Calculated properties

α-cristobalite SiO2(101) slab bearing 4.9 single silanols (≡Si-OH) per square nanometer of surface, band of the C-C stretch of CH bonded to two C and Hf (mixed with the bend of CH bonded to two C and Hf; C-C stretch of CH3 bonded to C; the higher in wavenumber of 2 such; one mode per cell) at the reacting site after the step O-H* + Hf(MeCp)2Me(OMe) → O-Hf(MeCp)Me(OMe)* + MeCpH, computational cell 1.6 nm² in area by r2SCAN+rVV10 (remark: the product may have lower forms) → mean length of the stretching bonds 1.417 Å, Cartesian force constant between the bond's two atoms (along the bond) 28.3 eV/Å², share of the named motion in the band 41 %